First-principles data

| Crystal | Space group | Case | Theory | Result | experiment |
|---|---|---|---|---|---|
| CsScS$_{2}$ | R$\bar{3}$m, #166 | - | r2SCAN+rVV10 | crystal density 3.94 g/cc; decomposition energy ΔE$_{d}$ (compound minus competing phases) -30 meV atom⁻¹; cohesive energy 4.80 eV per atom | - |
| NbPd$_{6}$Al | P4/mmm, #123 | - | DFT (r2SCAN) | crystal density 10.58 g/cc; decomposition energy ΔE$_{d}$ (compound minus competing phases) 0 meV atom⁻¹; cohesive energy 4.88 eV per atom; DOS(E$_{F}$) 0.20 per eV per atom | - |
| Tl$_{2}$GeS$_{3}$ | P$\bar{1}$, #2 | - | DFT (r2SCAN) | crystal density 5.75 g/cc; decomposition energy ΔE$_{d}$ (compound minus competing phases) -5 meV atom⁻¹; cohesive energy 3.33 eV per atom | density 5.83 g/cm³ (triclinic, directly measured density) |
| BiIrO4 | C2/c | - | DFT (r2SCAN) | crystal density 10.45 g/cc; decomposition energy ΔE$_{d}$ (compound minus competing phases) 7 meV atom⁻¹; cohesive energy 4.50 eV per atom; DOS(E$_{F}$) 0.28 per eV per atom | - |
| BiSnO$_{2}$Br | I4mm, #107 | - | r2SCAN+rVV10 | crystal density 7.36 g/cc; decomposition energy ΔE$_{d}$ (compound minus competing phases) 49 meV atom⁻¹; cohesive energy 3.98 eV per atom | - |
| Li$_{2}$Ga$_{7}$ | R3m, #160 | - | DFT (r2SCAN) | crystal density 4.91 g/cc; decomposition energy ΔE$_{d}$ (compound minus competing phases) -27 meV atom⁻¹; cohesive energy 2.79 eV per atom | - |
| Sr$_{2}$Mg(BO$_{3}$)$_{2}$ | C2/m, #12 | - | r2SCAN+rVV10 | crystal density 4.29 g/cc; decomposition energy ΔE$_{d}$ (compound minus competing phases) -35 meV atom⁻¹; cohesive energy 6.33 eV per atom | - |
| Li$_{4}$Ba$_{3}$Bi$_{4}$ | Immm, #71 | - | r2SCAN+rVV10 | crystal density 6.39 g/cc; decomposition energy ΔE$_{d}$ (compound minus competing phases) -9 meV atom⁻¹; cohesive energy 3.07 eV per atom; DOS(E$_{F}$) 0.14 per eV per atom | - |
| PaScTc$_{2}$ | Fm$\bar{3}$m, #225 | - | DFT (r2SCAN) | crystal density 10.67 g/cc; decomposition energy ΔE$_{d}$ (compound minus competing phases) -26 meV atom⁻¹; cohesive energy 6.09 eV per atom; DOS(E$_{F}$) 0.65 per eV per atom | - |
| BaTiTeO$_{6}$ | P312, #149 | - | DFT (r2SCAN) | crystal density 4.98 g/cc; decomposition energy ΔE$_{d}$ (compound minus competing phases) -45 meV atom⁻¹; cohesive energy 5.35 eV per atom | - |
| SnSe$_{3}$ | P2$_{1}$/m, #11 | - | r2SCAN+rVV10 | crystal density 5.35 g/cc; decomposition energy ΔE$_{d}$ (compound minus competing phases) 158 meV atom⁻¹; cohesive energy 3.07 eV per atom | - |
| Pb3Fe2Te2O12 | Cc | - | r2SCAN+U | crystal density 7.60 g/cc; decomposition energy ΔE$_{d}$ (compound minus competing phases) -10 meV atom⁻¹ | - |
| Sc$_{2}$CdN | Cmcm, #63 | - | DFT (r2SCAN) | crystal density 5.44 g/cc; cohesive energy 4.69 eV per atom; DOS(E$_{F}$) 0.50 per eV per atom | - |
| CePt3Al2 | P6/mmm | - | DFT (r2SCAN) | crystal density 12.04 g/cc; decomposition energy ΔE$_{d}$ (compound minus competing phases) 30 meV atom⁻¹; cohesive energy 5.84 eV per atom; DOS(E$_{F}$) 0.57 per eV per atom | - |
| Sc$_{2}$MoO$_{6}$ | P4$_{2}$/mnm, #136 | - | r2SCAN+U | crystal density 4.45 g/cc; decomposition energy ΔE$_{d}$ (compound minus competing phases) 44 meV atom⁻¹ | - |
| Ga4Sb3As | I-42m | - | r2SCAN+rVV10 | crystal density 5.56 g/cc; decomposition energy ΔE$_{d}$ (compound minus competing phases) 15 meV atom⁻¹; cohesive energy 3.20 eV per atom | - |
| diiodine hexaoxide (IO$_{3}$) | P$\bar{1}$, #2 | - | optB88-vdW | crystal density 5.20 g/cc; decomposition energy ΔE$_{d}$ (compound minus competing phases) 141 meV atom⁻¹ | - |
| Fe$_{48}$ZnSn$_{15}$ | Fmm2, #42 | - | DFT (r2SCAN) | crystal density 8.36 g/cc; decomposition energy ΔE$_{d}$ (compound minus competing phases) 64 meV atom⁻¹; cohesive energy 4.22 eV per atom; DOS(E$_{F}$) 0.46 per eV per atom | - |
| Ca$_{2}$AgMn$_{2}$V$_{3}$O$_{12}$ | I4$_{1}$/acd, #142 | - | r2SCAN+U | crystal density 4.30 g/cc; decomposition energy ΔE$_{d}$ (compound minus competing phases) 0 meV atom⁻¹ | - |
| MnCr8Hf7F48 | P-1 | - | r2SCAN+U | crystal density 4.48 g/cc; decomposition energy ΔE$_{d}$ (compound minus competing phases) 50 meV atom⁻¹; DOS(E$_{F}$) 0.30 per eV per atom | - |
| Sr$_{4}$Ta$_{2}$Nb$_{4}$O$_{13}$ | I4/mmm, #139 | non-spin-polarized | DFT (r2SCAN) | crystal density 6.89 g/cc; cohesive energy 6.63 eV per atom; DOS(E$_{F}$) 0.142 per eV per atom | - |
| Zr2Cu2Ga3 | Cmcm | - | r2SCAN+rVV10 | crystal density 7.62 g/cc; decomposition energy ΔE$_{d}$ (compound minus competing phases) 11 meV atom⁻¹; cohesive energy 4.71 eV per atom; DOS(E$_{F}$) 0.25 per eV per atom | - |
| Nb$_{2}$Ru$_{3}$Sn$_{2}$ | R3m, #160 | - | DFT (r2SCAN) | crystal density 9.84 g/cc; decomposition energy ΔE$_{d}$ (compound minus competing phases) -89 meV atom⁻¹; cohesive energy 5.85 eV per atom | - |
| Sr$_{2}$(O$_{2}$)F$_{2}$ | C2/m, #12 | - | DFT (r2SCAN) | crystal density 4.38 g/cc; decomposition energy ΔE$_{d}$ (compound minus competing phases) 17 meV atom⁻¹; cohesive energy 4.97 eV per atom | - |